When Sc3Zr2Sb3 (P63/mcm) is calculated with r2SCAN+rVV10, for the best-conducting or the mean polarisation (remark: above a zero of ε1 at 0.94 eV that is too damped to count), the lowest plasmon excitation energy (polarization-averaged or polarized along the best-conducting direction) is 16.41 eV. When Zr5S2 (C2/c) is calculated with r2SCAN, for the best-conducting or the mean polarisation (remark: above a zero of ε1 at 0.52 eV that is too damped to count), the lowest plasmon excitation energy (polarization-averaged or polarized along the best-conducting direction) is 19.25 eV. When TaNi4Al3 (P4/mmm) is calculated with r2SCAN, for the best-conducting or the mean polarisation (remark: above a zero of ε1 at 1.49 eV that is too damped to count), the lowest plasmon excitation energy (polarization-averaged or polarized along the best-conducting direction) is 18.37 eV. We ran r2SCAN, for the best-conducting or the mean polarisation on Al11Se16 (P-4m2) and found that its lowest plasmon excitation energy (polarization-averaged or polarized along the best-conducting direction) is 0.94 eV. When La3SbSe2 (C2/m) is calculated with r2SCAN, for the best-conducting or the mean polarisation, the lowest plasmon excitation energy (polarization-averaged or polarized along the best-conducting direction) is 1.50 eV. When Co3Sn4 (C2/m) is calculated with r2SCAN, for the best-conducting or the mean polarisation (remark: above a zero of ε1 at 1.68 eV that is too damped to count), the lowest plasmon excitation energy (polarization-averaged or polarized along the best-conducting direction) is 15.51 eV. When Y2NiZn (P21/m) is calculated with r2SCAN, for the best-conducting or the mean polarisation (remark: above a zero of ε1 at 4.82 eV that is too damped to count), the lowest plasmon excitation energy (polarization-averaged or polarized along the best-conducting direction) is 13.23 eV. When Zr2CuGeSi3 (Cmcm) is calculated with r2SCAN, for the best-conducting or the mean polarisation (remark: above a zero of ε1 at 0.65 eV that is too damped to count), the lowest plasmon excitation energy (polarization-averaged or polarized along the best-conducting direction) is 18.03 eV.